DFT results

Crystal; Symmetry; Case; Method; Volume per atom [A^3/atom]
CdHgTe₂; R3m; ε_[0001] = +3%, uniaxial; PET-OMat-S (machine-learned potential); 37.2
Pb₄CCl₄; I4/mmm; -; r²SCAN; 25.3
InGaAlN₃; P3m1; ε_[0001] = -1.2%, uniaxial; PBEsol; 12.3
MgZnO₂; C2/m; ε_[001] = -1%, uniaxial; rigid-ion Morse (force field); 9.2